Q: What does DFT-r2SCAN give for Nb2NiSrBa2O9 [P-3m1]?
A: The magnetic moment is 0.0 μ_B/atom.

Task: estimate the r2SCAN+rVV10 result for Sr5Bi2Te2 [Cmcm].
Answer: magnetic moment 0.0 μ_B/atom

Q: What does r2SCAN+rVV10 give for Mg2Ca7Sb2Te6 [R-3m]?
A: The magnetic moment is 0.0 μ_B/atom.

Q: What does DFT-r2SCAN give for BiLi2SbO6 [P222_1]?
A: The magnetic moment is 0.0 μ_B/atom.

Task: estimate the DFT-r2SCAN result for uranium trialuminide [I4/mmm].
Answer: magnetic moment 0.0 μ_B/atom

Q: What does r2SCAN+rVV10 give for LiVO4H2 [P2_1]?
A: The magnetic moment is 0.0 μ_B/atom.

Task: estimate the r2SCAN+rVV10 result for WTiTe4 [Pmn2_1] (remark: the magnetic order is undecided).
Answer: magnetic moment 0.0 μ_B/atom

Task: estimate the DFT-r2SCAN result for Ga3CdY2Ge [P-3m1].
Answer: magnetic moment 0.0 μ_B/atom

Task: estimate the r2SCAN+rVV10 result for ZrSeS [Imma].
Answer: magnetic moment 0.0 μ_B/atom

Q: What does r2SCAN+rVV10 give for Y2La2CsTe5 [R-3m]?
A: The magnetic moment is 0.0 μ_B/atom.

Task: estimate the r2SCAN+rVV10 result for NaGaTe2 [I-42d].
Answer: magnetic moment 0.0 μ_B/atom

Task: estimate the DFT-r2SCAN result for Ni6YSi6 [P4/nbm].
Answer: magnetic moment 0.0 μ_B/atom

Task: estimate the r2SCAN+rVV10 result for LiPtZn2 [Fm-3m].
Answer: magnetic moment 0.0 μ_B/atom

Q: What does r2SCAN+rVV10 give for CoSe [F-43m]?
A: The magnetic moment is 0.0 μ_B/atom.

Task: estimate the r2SCANh result for ScRbTe2 [R-3m].
Answer: magnetic moment 0.0 μ_B/atom

Task: estimate the DFT-HSE06 result for Cu2BiBS4 [I-4].
Answer: magnetic moment 0.0 μ_B/atom

Task: estimate the HSEsol result for BaZnOTe [P63mc].
Answer: magnetic moment 0.0 μ_B/atom

Q: What does r2SCAN+rVV10 give for Zn7Cd3Cl16 [P-1]?
A: The magnetic moment is 0.0 μ_B/atom.

Task: estimate the r2SCAN+rVV10 result for AlBa3O3NH2 [Fmm2].
Answer: magnetic moment 0.0 μ_B/atom

Task: estimate the HSEsol result for AgYBr4 [Cmmm].
Answer: magnetic moment 0.0 μ_B/atom

Task: estimate the r2SCAN+rVV10 result for In2Ga2O11As2 [P321].
Answer: magnetic moment 0.0 μ_B/atom

Task: estimate the DFT-r2SCAN result for AuGeP [R3m].
Answer: magnetic moment 0.0 μ_B/atom

Q: What does DFT-HSE06 give for Be2Sr3O3Te2 [R32]?
A: The magnetic moment is 0.0 μ_B/atom.

Task: estimate the DFT-r2SCAN result for MoAl6InAg8F32 [P-1] (remark: the magnetic order is undecided).
Answer: magnetic moment 0.1 μ_B/atom